Calculated properties

## o-HfO2 (space group #29), defect pair of a magnesium substitutional on hafnium and a missing oxygen atom, charge -1, spin 1/2, on the O site with 3 Hf at a mean 2.10 Å, about C1 symmetry, nucleus: O with 4 Hf at 2.10 to 2.32 Å, 2.2 Å from the atom with the most spin
r²SCAN on HSE06 geometries results
remark: the electron may be partly the host's own
nuclear quadrupole coupling constant of ¹⁷O: -1.11 MHz
∫(ρ↑ − ρ↓) dV over the atom's Voronoi cell: 0.075 electrons

## rutile SnO2, defect pair of an indium substitutional on tin and a nitrogen substitutional on oxygen, lowest-energy configuration for each charge state
DD-r²SCAN results
remark: the pair may not be bound; the supercell may bias an open shell's anisotropy; not checked against measurements
lowest principal elastic dipole moment at charge -1 and EF = Ev (positive sign: defect expands the lattice): 7.5 eV
second-largest principal value of the elastic dipole tensor Pij at q = -1 with the Fermi level at the valence band edge (positive sign for expansion): 12.0 eV
elastic dipole tensor, max. principal value (q = -1, EF at VBM, > 0 for expansion): 13.9 eV

## hexagonal MoTe2, platinum in an interstitial position, each chemical potential set to the energy per atom of the pure element
rev-vdW-DF2 with HSE06 band edges results
remark: a lower state may be missing; not checked against measurements
energy of defect formation with the Fermi level at the gap centre: 1.21 eV
stable charge state q at midgap EF: 0.00 e

## LaLuO3 perovskite, (111) film at 0% biaxial strain, space group Pnma, pseudocubic axes a ≤ b ≤ c, single domain at 0 K and fixed strain
r²SCAN+rVV10 with PBEsol's Born charges and ε∞ results
remark: not checked against measurements
relative permittivity normal to the film between −1 and +1 MV/cm: 30.7
field-induced polarization perpendicular to the film at 1 MV/cm: 2.63 μC/cm²
energy-storage density W at 1 MV/cm normal to the film: 1.33 J/cm³

## (10-10)-oriented LaCl3 surface, reaction La* + 3 Cl* + C2H6(g) → La vacancy + LaCl2(C2H5)(g) + HCl(g) at a top La atom (originally bonded to 8 Cl), surface area of 1.96 nm² per cell
RPBE//r²SCAN+rVV10 results
remark: r2SCAN+rVV10 missed its lab check on which materials etch
ΔE_overall per atom removed: 4.79 eV

## SiO2 on the polar faces of 4H-SiC, C atom (bonded to 1 H at 1.09 Å and 3 Si at 1.85 to 1.86 Å; bonded to the added H; 3.9 Å into the 4H-SiC from the interface at the Si face (0001) of 4H-SiC) at a Si vacancy with added 2 H (charge -1; spin moment 1 μB; 3.4 Å into the 4H-SiC from the interface at the Si face (0001) of 4H-SiC) in a stack
HSE06 ΔSCF results
remark: atoms' shifts narrowly missed their lab check; one small model of the interface; the mean of any spin-split line
C 1s core-level shift relative to the mean binding energy inside defect-free 4H-SiC: -0.56 eV

## m-ZrO2, selenium substitutional on oxygen, oxygen site having 3 zirconium neighbours, mean distance 2.09 Å, excess of spin-up over spin-down worth 0 μB at charge 0 and 1 μB at charge -1
DD-r²SCAN results
remark: the host also self-traps holes; such values missed their lab check
emission linewidth at 0 K for hole capture by the -1 charge state: 0.53 eV

## the gas-phase protolysis GaF3 + CH3SH → Ga(CH3S)F2 + HF
transition-state theory with Eckart tunneling on ωB97M-V//ωB97X-D3(BJ) results
remark: this method missed its lab check on rates; overstated, as the saddle lies below the reactants
log10 of the per-collision reaction probability at 100 °C in the high-pressure limit: 0.0
log10 of the per-collision reaction probability at 200 °C in the high-pressure limit: -0.4
log10 of the per-collision reaction probability at 300 °C in the high-pressure limit: -1.0
log10 of the per-collision reaction probability at 400 °C in the high-pressure limit: -1.5

## gas-phase ligand exchange SiH(N(CH3)2)3 + AlCl3 → SiHCl(N(CH3)2)2 + Al(N(CH3)2)Cl2
ωB97X-D3(BJ) results
reacting Si-N bond length in reactant 1: 1.72 Å
MBO(Si–N) for the reacting bond in the first reactant: 1.14
Si partial charge in the first reactant (Hirshfeld scheme): 0.41 e
r(Al-Cl) for the reacting bond of reactant 2: 2.07 Å
second-reactant Mayer bond order for the Al–Cl bond that undergoes reaction: 1.27
aluminum partial charge in reactant 2 (Hirshfeld scheme): 0.54 e

## RuCl2(CO)3 on Ru(0001) with 23.6 preadsorbed B atoms per nm², in-plane cell area 1.02 nm²
optB88-vdW//rev-vdW-DF2 results
remark: the same calculation in rev-vdW-DF2 missed its lab check on clean surfaces; the surface itself rearranges; the layer has a lower arrangement that the search missed; the search may have missed a lower arrangement of the layer
adsorption energy E_ads (negative = bound): -2.61 eV

## amorphous InZnO_x (In/Zn = 5/1), O atom (bonded to 4 In; 3.81 Å from the defect) at interstitial H (charge +1; as a hydroxyl; nearest metals Zn at 2.3 Å, In at 2.4 Å, In at 2.4 Å, In at 2.6 Å and In at 3.7 Å)
HSE06 on r²SCAN geometries results
remark: such values missed their lab check; a learned potential made the glass
C_Q(¹⁷O): 1.70 MHz

## amorphous In-Ga-Zn oxide (In:Ga:Zn = 2:3:1), O atom (bonded to 2 In and 1 Zn; 2.89 Å from the defect) at interstitial H (charge -1; as a hydroxyl; nearest metals Ga at 2.3 Å, In at 2.7 Å, In at 2.8 Å, In at 3.1 Å and Ga at 3.2 Å)
LAK on r²SCAN geometries results
remark: such values missed their lab check; a learned potential made the glass; it may ionize in a larger cell; metals trap two of the electrons, and in HSE06 such forms are almost never as stable as charge +1
C_Q(¹⁷O): 3.10 MHz

## Al3GaP4 (space group #215), arsenic substitutional on gallium, chemically ordered alloy
HSE06 hybrid DFT results
emission linewidth at 300 K for hole capture by the 0 charge state: 0.26 eV

## TiC (space group #225), O at a vacancy trap on the C sublattice, O neighboring 6 Ti, incl. C vacancy formation, μ_O from O2(g), μ_C from pure C
RPBE on rescaled r²SCAN geometries results
remark: not checked against measurements
solution energy without ZPE correction: -3.80 eV
zero-point-corrected dissolution energy (zero-point term from r²SCAN): -3.77 eV

## GeSi3 (space group P-4m2), Ti on Ge's site, an ordered alloy
HSE06 hybrid DFT results
remark: less sure for a partly filled d or f shell; this method missed its lab check
E(−1/0) - E_VBM: 0.78 eV
E_CBM - E(−1/0): 0.13 eV

## amorphous In-Zn oxide (In:Zn = 1:1), In atom (with a share of the trapped electrons; neighbours O at 2.14, 2.15 and 2.21 Å; nearest metal Zn at 2.75 Å; 3.14 Å from the defect) at interstitial H (charge -1; as a hydroxyl; nearest metals Zn at 2.5 Å, Zn at 2.7 Å, In at 2.8 Å, In at 2.8 Å and In at 3.0 Å)
HSE06 ΔSCF on r²SCAN geometries results
remark: not checked against measurements; a learned potential made the glass; it may ionize in a larger cell; metals trap two of the electrons, and in HSE06 such forms are almost never as stable as charge +1; without the cell's charged background, about 0.2 eV higher per unit of positive charge
In 3d binding energy relative to the average for indium in the defect-free film: -0.13 eV